Simulation summary

Calculations on PuRh2Si2 (space group I4/mmm) with r²SCAN yield a maximum atomic magnetic moment μ$_{max}$ of 4.89 μB, a magnetisation μ$_{0M}$ of 0.00 T, an unsigned degree of spin polarisation at E$_{F}$ of 0.00 % and a lowest energy among non-FM spin configurations, referenced to FM of -33 meV per magnetic atom.